According to PBE0-D3(BJ)/SMD//B3LYP-D4, the splitting of Si(OH)F2-OSiH3 (model cluster for SiO2) at its Si–O bond by aqueous HF with two etchant molecules taking part (3 further explicit waters, etchant at 1 mol/L, its parts already together, associative path) (remark: this method missed its lab check) has a ΔG‡ at 25 °C (maximum rise in G from the reactants or any prior minimum) of 39.9 kJ mol⁻¹ and a lg(k/s⁻¹) per bond from Eyring theory at 25 °C and c(preassociated etchant) = 1 mol/L of 5.8.
According to harmonic transition-state theory on r²SCAN+rVV10//rev-vdW-DF2, the reaction SiI3N(C(CH3)(NCH3))(CH3)* → SiI2N(C(CH3)(NCH3))(CH3)* + I* on Sc/Si-terminated ScSi(010) (axes c < a < b) (remark: the same calculation in rev-vdW-DF2 missed its lab check on barriers; the program warned about an electronic state; it probably has a faster way to split; no saddle, as the path falls straight to the products; a reactant or product has no intact minimum; further bonds break past the saddle) has a log10 of the reverse rate constant in s⁻¹ at 300 °C, per site at unit coverages of -8.4.
According to RPBE, a lone Mo adatom on the Mn-alloyed Cu(100) surface, with Mn in 25% of top-layer sites (remark: not checked against measurements; functionals disagree on its spin; the added element's arrangement is assumed) has an Ea for exchange with a surface atom of 0.677 eV.
At the DFT-r2SCAN level, a B–C defect pair (B(Si)–C(Si)) in 4H-silicon carbide in P6_3mc (4H polytype, charge +1, C1 symmetry, local vibrational mode: the highest of 5 found about its light atoms, mainly a stretch of C-C) (remark: the structure may be metastable in r2SCAN; the structure changed as it relaxed; further local modes may be missing) shows a mode kinetic energy fraction on the defect C of 0.52, a fraction of the mode's kinetic energy on one C atom 1.50 Å from the defect C atom of 0.40, a fraction of the mode's kinetic energy on one C atom 1.64 Å from the defect C atom of 0.02 and an angle of the mode eigenvector to the crystallographic c axis at the defect's carbon atom of 62 deg.